Simulation summary

* AlN (aluminum nitride), Cl substituting for N, charge state 0, optimized geometry with off-center Cl: PBEsol (partly with r²SCAN force constants) + T-matrix (remark: not checked against measurements; the change in the bonds probably reaches beyond the atoms calculated) resonance frequency for phonon scattering 3.0 THz